Calculated properties

At the revTPSS level, Mg2ZnO3 [P-3m1, trigonal] (ε_biax = +1% in the (0001) plane) shows an average volume per atom of 9.7 Å³/atom.